compound, case, method, remark, result
(101) surface of α-cristobalite SiO2 with 4.9 Q³ silanols per nm², "reaction O-W(NtBu)2(NMe2)* + N2H4 → O-W(NtBu)2(NHNH2)* + HNMe2 (co-reactant's ligand exchange; following O-H* + W(NtBu)2(NMe2)2 → O-W(NtBu)2(NMe2)* + HNMe2; the grafted W is bonded to one O of the surface), 1.63 nm² supercell", r²SCAN+rVV10, -, zero-point energy correction to the activation barrier from the adsorbed state -0.15 eV; zero-point vibrational energy (ZPVE) correction to the transition state energy with respect to the isolated reactants -0.05 eV; zero-point vibrational energy (ZPVE) correction to the adsorption energy prior to reaction 0.10 eV; reaction zero-point energy change ΔZPE (infinitely separated reactants to infinitely separated products) 0.00 eV
amorphous Si3N4 surface terminated with 4.3 NH2 and 4.3 NH per nm², "etch step (*N)Si(OH)3 + H2O(g) → *NH + Si(OH)4(g) (H2O breaking the last Si-N back bond, with a neighbouring group of the surface as the proton's relay; once the site has reacted with 2 H2O), Si site with initial Si-O bond lengths of 1.63, 1.64 and 1.64 Å and Si-N of 1.71 Å, cleavage of the 1.71 Å bond, 1.16 nm² surface cell", r²SCAN+rVV10, "one patch of a glass that a learned potential made; one site of one small amorphous model; the surface is metastable, as it has a lower form", ZPE correction to the activation energy from the adsorbed state -0.15 eV; zero-point correction to the barrier measured from the separated reactants -0.04 eV; zero-point contribution to the adsorption energy of the reactant 0.11 eV
dimerized Ge(100)-(2×1) with one terminal Ge-H bond per dimer atom, "etch step (*Ge)Ge(OH)3 + H2O(g) → *GeH + Ge(OH)4(g) (H2O breaking the last Ge-Ge back bond; once the site has reacted with 2 H2O), 1.28 nm² surface cell", r²SCAN+rVV10, -, ZPE correction to the activation energy from the adsorbed state -0.01 eV; zero-point correction to the barrier measured from the separated reactants 0.09 eV; zero-point contribution to the adsorption energy of the reactant 0.09 eV
"bare Si(100), with buckled dimers (p(2×2))", "reaction SiCl3* → SiCl2* + Cl* (further dissociation; following Si2Cl6 → SiCl3* + SiCl3*; the grafted Si is bonded to one Si of the surface; SiCl3 = trichlorosilyl), 1.18 nm² cell", r²SCAN+rVV10, -, zero-point energy correction to the activation energy -0.03 eV; ZPE(final state) − ZPE(initial state) 0.00 eV
Si0.5Ge0.5(100)-(2×1):Cl (one Cl per dimer atom), "etch step (*Ge)GeCl3 + *Si-Cl → *Ge-*Si + GeCl4(g), where the two that stay were already bonded before the step (GeCl4 leaving, with a neighbour's Cl; once the site has reacted with 2 HCl), Ge site with initial bond lengths Ge–Cl 2.15, 2.15, 2.16 Å and Ge–Ge 2.49 Å, 2.49 Å bond cleaved, 1.22 nm² cell", r²SCAN+rVV10, includes the strain of a crowded layer; one random arrangement of the alloy, ZPE correction to the activation barrier -0.05 eV